When an O atom (bonded to 3 Ga and 1 Zn at 1.93 to 2.10 Å) in reduced-density amorphous InGaZnO4 (ρ = 4.75 g cm⁻³) (quenched structure 2, no defects) is calculated with LAK on r²SCAN geometries (remark: such values missed their lab check; a learned potential made the glass; the sign means little, as η is near 1), the ¹⁷O quadrupolar coupling constant C_Q is -1.49 MHz.